compound, symmetry, case, method, remark, result
Al₃GaS₄Se₂, No. 8, -, PBEsol, -, static permittivity 7.6
LaLuSi2O7, C2, -, PBEsol, -, mean electron mass 0.52 m_e
SnCdHgZnS₄, No. 6, -, BEEF-vdW, -, energy of formation -0.47 eV/atom
InGa₃NAs₃, No. 6, -, PBEsol, -, volume 20.5 Å³/atom
AuAg₄In, No. 156, -, PET-OMAD-S (machine-learned potential), -, energy of formation 0.02 eV/atom
ZrMnCoGe, F-43m, -, PBEsol, -, volume 13.3 Å³/atom
TiV₂Si₆, No. 21, at the lattice parameters of TiNb₂Si₆, r2SCAN, -, mean distance to the nearest neighbour 2.566 Å; mean distance from the V site to its 10 nearest neighbours 2.685 Å
CdZn₃Te₄, No. 160, "uniaxial ε_[112̄0] = +4.5%, ε⊥ = 0", PBEsol, -, mean distance to the nearest neighbour 2.668 Å; shortest distance from Zn to its first shell of neighbours 2.645 Å; longest distance from Zn to its first shell of neighbours 2.715 Å
Ba2CrTaSO5, I4mm, -, SevenNet-0 (machine-learned potential), not the ground state, volume 15.2 Å³/atom
PtAl₇, No. 10, -, HSE06, -, calculated band gap 0.00 eV
Ba₂CaMg₆Sb₆, No. 162, -, PET-OMat-S (machine-learned potential), -, shear modulus (Hill average) 23.65 GPa; Young's modulus (Hill average) 58.43 GPa; highest zone-centre vibration of the computed cell 241.3 cm⁻¹; energy of mixing from CaMg2Sb2 and BaMg2Sb2 in the P-3m1 structure 14.29 meV/atom; Poisson's ratio (Hill average) 0.235; longitudinal speed of sound in a polycrystal 4.062 km/s
Cs₂HgPbSe₄, No. 82, -, DD-r2SCANH, -, calculated band gap 1.45 eV